DFT results

We ran r²SCAN+rVV10 on CaAgBiSe3 (P21/m) and found that its electron mass parallel to the b-axis is 0.15 m₀, its conduction-band effective mass at 3° from the a axis is 0.38 m₀ and its electron effective mass at 3° from c* is 4.2 m₀.

When CaRh2Al9 (P6/mmm) is calculated with r2SCAN, the nearest-neighbour Rh–Al distance is 2.33 Å and the nearest-neighbour Ca–Al distance is 3.51 Å.

We ran r²SCAN + spin-orbit coupling on CaLaSbTe (R3m) and found that its spin-orbit split-off energy is 0.62 eV, its spin-splitting energy ΔE (VB) is 0.00 meV, its magnitude of the conduction-band spin splitting is 0.00 meV and its conduction band spin splitting parameter αc is 0.22 eV Å.

When ScNiPt4Ga2 (P4/mmm) is calculated with r2SCAN, the mean Sc Bader volume is 9.1 Å3, the mean Ni Bader volume is 10.6 Å3, the mean Pt Bader volume is 18.7 Å3 and the mean Ga Bader volume is 11.4 Å3.

We ran r²SCAN+U on Mn3FeCr8O16 (Cm) and found that its number of electrons in occupied 2p states per O atom is 5.1 and its oxygen 2p band centre (filled states only, valence band top at zero) is -4.50 eV.

We ran r2SCAN on Pd6GeBi (P4/mmm) and found that its Pd 4d PDOS at EF (states/eV/Pd atom) is 0.28, its Ge 4s PDOS at EF (states/eV/Ge atom) is 0.020, its Ge 4p PDOS at EF (states/eV/Ge atom) is 0.37, its Bi 6s PDOS at EF (states/eV/Bi atom) is 0.040 and its Bi 6p PDOS at EF (states/eV/Bi atom) is 0.65.

When HfTi2AuC (P4/mmm) is calculated with r2SCAN, the Im ε_inter at ħω = 0.5 eV is 18, the Im ε_inter at ħω = 0.75 eV is 14, the Im ε_inter at ħω = 1 eV is 20, the Im ε_inter at ħω = 1.25 eV is 22, the Im ε_inter at ħω = 1.5 eV is 21 and the Im ε_inter at ħω = 2 eV is 21.

When Co3NiAs12 (R-3) is calculated with r2SCAN, the Drude plasma energy ħΩ_p is 1.71 eV, the rms band velocity at the Fermi level is 2.63 ×10⁵ m/s, the ρ0 × λ is 47.3 ×10⁻¹⁶ Ω m², the smallest intraband plasma frequency is 1.48 eV, the largest intraband plasma frequency is 1.82 eV and the ρ × λ (best axis) is 42.7 ×10⁻¹⁶ Ω m².

We ran r²SCAN+U+rVV10 on LiBiMnCl6 (P-31c) and found that its average volume per atom is 24.0 Å3/atom.

We ran r2SCAN on K3Pt2O4 (Cmcm) and found that its oxygen site moment is 0.11 μB.

When CsZnScS3 (Cmcm) is calculated with r²SCAN+rVV10, the EFG tensor eigenvalue Vzz for Cs is 8.75 ×10²¹ V/m², the EFG asymmetry parameter η at the Cs site is 0.41, the magnitude of the Cs quadrupole coupling constant is 0.725 MHz, the highest zero-field quadrupole resonance frequency of the Cs nuclei is 0.153 MHz, the EFG tensor eigenvalue Vzz for Zn is -3.60 ×10²¹ V/m² and the EFG asymmetry parameter η at the Zn site is 0.01.

We ran HSE06 on La2Pt2SbP (P3m1) and found that its computed E_gap with SO coupling is 0.00 eV.